Ga$_2$BP$_3$ (P3m1) by PET-OMAD-S (machine-learned potential) -> bulk modulus B 98 GPa
V$_3$Ti (P4/nmm) by PBEsol -> bulk modulus B 164 GPa
Li$_6$Cl$_2$IBr$_3$ (P1) by PBEsol -> bulk modulus B 21 GPa
Bi2SO6 (Ccce) by PBEsol -> bulk modulus B 115 GPa